Calculated properties

Calculations on lithium tetrahydridoberyllate (Li$_{2}$BeH$_{4}$) (Pc) with r2SCAN yield a largest coupling of a longitudinal thickness vibration of 17.4 %, a largest longitudinal piezoelectric strain coefficient of 30.5 pC/N, a largest longitudinal piezoelectric stress coefficient of 0.72 C/m², a largest transverse coefficient e31,f of a clamped film of 0.70 C/m², a largest longitudinal piezoelectric voltage coefficient of 313.8 mV m/N and a largest harvesting figure e31,f²/ε of 6.2 GPa.